First-principles data

DFT-r2SCAN run on CaAl2SiO6 (space group No. 14) finished: mean atomic volume = 10.5 A^3/atom